Calculated properties

GeBi2Te4 (#166), Bi(Te)^0 defect (3-fold site), 28-atom cell, from the pure elements by r2SCAN+rVV10 (remark: doubtful: it includes the strain energy of another functional's geometry) -> defect formation energy 0.85 eV